1. gaseous Ru(OH), name: hydroxoruthenium: binary-encounter-Bethe (BEB) theory on G0W0 levels//ωB97X-D3(BJ) (remark: not checked against measurements) total electron ionization cross section at 8 eV 0.0959 Å², total electron ionization cross section at 10 eV 0.802 Å², total electron ionization cross section at 12 eV 1.81 Å², total electron ionization cross section at 15 eV 3.34 Å², total electron ionization cross section at 20 eV 5.44 Å², total electron ionization cross section at 30 eV 7.88 Å²
2. reaction CuI* + H* → Cu* + HI* on Al-terminated θ-CuAl2(001) precovered with 19.2 H per nm², simulation cell of 1.46 nm² in the surface plane: rev-vdW-DF2 (remark: this method missed its lab check on clean surfaces' barriers; the layer rearranges into a higher form than its reference, and a lower one may exist; the path's real top is probably higher; only an estimate, as no saddle converged) ETS − EIS, with the reactants adsorbed separately as the initial state 1.77 eV
3. the reactant complex of the gas-phase reaction Mo((CH3)3CN)2(N(CH3)2)2 + SiH3OH → Mo((CH3)3CNH)((CH3)3CN)(N(CH3)2)2(OSiH3), singlet; second reactant: a molecular model of a lone silanol, in its smallest model; surface modeled: silica: ωB97M-V//ωB97X-D3(BJ) (remark: not checked against measurements) H − H(separated reactants) at 298 K -36.2 kJ/mol
4. a shorted capacitor of polar (Pca21) HfO2 (001) between Si-ended WSi2(001) electrodes, 8 cation planes thick, tetragonal WSi2 strained to fit the film, abrupt single-domain model, polarization counted from cubic fluorite: PBEsol with a finer k-mesh on r²SCAN+rVV10 geometries (remark: the same calculation in r2SCAN+rVV10 missed its lab check; includes any change in the interface's bonding) switching-induced shift of the electron injection barrier (P away from minus toward the electrode) -0.93 eV